First-principles data

Calculations on TaWCo6 [P-6m2] (+0.75% biaxial strain in the (0001) plane) with MACE-MPA-0 (machine-learned potential) yield an E_strained − E_unstrained of 1.955 meV/atom and an average in-plane normal stress (+ tensile, − compressive) of 3.462 GPa.
Calculations on WTiO4 [Cmmm] (+3% biaxial strain in the (010) plane, other dimensions held) with DFT-PBEsol yield a density of states within about 0.2 eV of the Fermi energy of 0.676 states/eV per atom, an E_strained − E_unstrained of 38.19 meV/atom and an average in-plane normal stress (+ tensile, − compressive) of 17.52 GPa.
With PET-OMat-S (machine-learned potential), we obtain for SnSiO4 [Cmmm] (remark: without LO-TO splitting) a highest optical phonon frequency at Γ of 795 cm^-1.
With SevenNet-0 (machine-learned potential), we obtain for a two-dimensional crystal of TaS2 (under an in-plane biaxial strain of +2%) an E_strained − E_unstrained of 6.793 meV/atom and an avg. in-plane σ2D (tension > 0) of 1.563 N/m.
Calculations on InLiTe2 [P-4m2] with rev-vdW-DF2 (remark: without LO-TO splitting) yield a highest optical phonon frequency at Γ of 339 cm^-1.
With DFT-PBEsol, we obtain for Zn2MgO3 [Cmc2_1] (under biaxial strain of +1.5% in the (001) plane) a maximum first-shell Zn–neighbour separation r_max of 1.996 Å and a strain component in the direction normal to (001) of -1.687 %.
Calculations on GaSc4N5 [R-3m] with PBE+rVV10L yield a theoretical E_gap of 0.3 eV.
With CHGNet 0.3.0 (machine-learned potential), we obtain for PtNiSi2 [Pmc21] (+2.4% biaxial strain in the (010) plane) an E_strained − E_unstrained of 5.733 meV/atom and an average in-plane normal stress (+ tensile, − compressive) of 2.714 GPa.